Calculated properties

Ag7Cu (P4/mmm), neutral Cu vacancy, 32-atom cell, Cu-rich
functional: PBEsol
defect formation energy: 0.6 eV

BeZn3Se3S (R3m)
functional: OFR2
ΔH_f: -0.8 eV per atom

monoclinic Ca3Al2As4 (C2/c, no. 15), Ga on the Al site, 1 in 8
functional: r2SCAN
unit-cell edge length a: 12.98 Å
b: 10.11 Å
cell length c: 6.634 Å
doped-site bond distance d_avg, averaged over the 4 nearest neighbours: 2.485 Å
relative variation of the volume per atom: 0.016 %

tetragonal MgIrZn2 (100) surface (I-4m2, no. 119), 7.5 Å film
functional: r2SCAN
vacuum work function: 4.0 eV